First-principles data

At the transition-state theory on ωB97M-V//r²SCAN+rVV10 with a CCSD(T) cluster correction level, the reaction H2(g) + Cl* → H* + HCl(g) (exchange with a surface group; the two bonds swap partners) at a surface Si atom on Cl-terminated Si(001)-(2×1) under +3.0% in-plane strain (2.51 nm² supercell) (remark: not checked against measurements) shows a log10 of the rate of crossing the barrier in s⁻¹ (from the gas at 1 Torr, per free site, 400 °C) of -11.0, a log10 of the rate of crossing the barrier in s⁻¹ (from the gas at 1 Torr, per free site, 600 °C) of -7.5, a log10 of the rate of crossing the barrier in s⁻¹ (from the gas at 1 Torr, per free site, 800 °C) of -5.3 and a log10 of the rate of crossing the barrier in s⁻¹ (from the gas at 1 Torr, per free site, 1000 °C) of -3.8.
At the transition-state theory on r²SCAN+rVV10 level, the etch step (*O)2SiF2 + H2O(g) → (*O)SiF2(OH) + *OH (H2O breaking the Si-O back bond; once the site has reacted with 1 HF) on amorphous SiO2 surface with 1.4 free OH/nm² (Si center, neighbors before reaction F (1.58 Å), F (1.58 Å), O (1.59 Å) and O (1.60 Å), scission of the 1.60 Å bond, 1.45 nm² cell) (remark: this method missed its lab check on barriers; one patch of a glass that a learned potential made; one site of one small amorphous model; the surface is metastable, as it has a lower form) shows a log10 of the rate of crossing the barrier in s⁻¹ (from the gas at 1 Torr, per free site, 25 °C) of -8.1, a log10 of the rate of crossing the barrier in s⁻¹ (from the gas at 1 Torr, per free site, 250 °C) of -3.8, a log10 of the rate of crossing the barrier in s⁻¹ (from the gas at 1 Torr, per free site, 600 °C) of -1.3, a log10 of the rate constant of crossing the barrier in s⁻¹ (from the adsorbed state, 25 °C) of -5.0, a log10 of the rate constant of crossing the barrier in s⁻¹ (from the adsorbed state, 250 °C) of 2.0 and a log10 of the rate constant of crossing the barrier in s⁻¹ (from the adsorbed state, 600 °C) of 5.8.